Computed values

r2SCAN+rVV10 run on single Ge adatom on clean InAs(110) finished: nearest-neighbour distance to In at the preferred adsorption site = 2.55 angstrom, adatom z coordinate at its ground-state site, with the clean surface's topmost atom at z = 0 = -0.04 angstrom, atoms-in-molecules (AIM) charge at the lowest-energy site = 0.21 e, absolute Hirshfeld spin moment of the adatom at its most stable site = 0.00 Bohr magnetons